[DFT (LDA)] Ga₂Ge₂O₇ (010) [P2₁/c], 9.7 Å thick (remark: doubtful: it includes the strain energy of another functional's geometry): specific surface energy = 1.1 J m-2
[AM05] Heusler TaCo₂Al, point defect Re_Ta, 1 out of 8 (remark: doubtful: it includes the strain energy of another functional's geometry): ΔE_sub = 1.6 eV